Calculated properties

Pt$_{5}$Ge (C2/m, No. 12); MACE-MPA-0 (machine-learned potential); bulk modulus B: 217 GPa
Cs2ThI6 (Fm-3m); PET-OMat-S (machine-learned potential); bulk modulus B: 7 GPa